{"compound": "HfNb2Au", "space_group": "#99", "method": "DFT-r2SCAN", "reflectivity at 450 nm [%]": 51, "reflectivity at 550 nm [%]": 56, "reflectivity at 633 nm [%]": 60, "reflectivity at 650 nm [%]": 61}
{"compound": "AgMnO3", "space_group": "#65", "method": "r²SCAN+U", "reflectivity at 450 nm [%]": 32, "reflectivity at 550 nm [%]": 33, "reflectivity at 633 nm [%]": 34, "reflectivity at 650 nm [%]": 36}
{"compound": "PaPd6Tl", "space_group": "P4/mmm", "method": "DFT-r2SCAN", "reflectivity at 450 nm [%]": 56, "reflectivity at 550 nm [%]": 57, "reflectivity at 633 nm [%]": 57, "reflectivity at 650 nm [%]": 57}
{"compound": "YAgZn11", "space_group": "C2/m", "method": "DFT-r2SCAN", "reflectivity at 450 nm [%]": 67, "reflectivity at 550 nm [%]": 62, "reflectivity at 633 nm [%]": 63, "reflectivity at 650 nm [%]": 64}
{"compound": "ThMg3Rh4", "space_group": "#166", "method": "DFT-r2SCAN", "reflectivity at 450 nm [%]": 57, "reflectivity at 550 nm [%]": 57, "reflectivity at 633 nm [%]": 54, "reflectivity at 650 nm [%]": 54}
{"compound": "Y4PdAl12", "space_group": "#229", "method": "DFT-r2SCAN", "reflectivity at 450 nm [%]": 58, "reflectivity at 550 nm [%]": 58, "reflectivity at 633 nm [%]": 57, "reflectivity at 650 nm [%]": 57}
{"compound": "Ca2Au5Zn4", "space_group": "#71", "method": "DFT-r2SCAN", "reflectivity at 450 nm [%]": 61, "reflectivity at 550 nm [%]": 65, "reflectivity at 633 nm [%]": 71, "reflectivity at 650 nm [%]": 72}
{"compound": "LaMgAu4Zn2", "space_group": "#166", "method": "DFT-r2SCAN", "reflectivity at 450 nm [%]": 62, "reflectivity at 550 nm [%]": 63, "reflectivity at 633 nm [%]": 70, "reflectivity at 650 nm [%]": 70}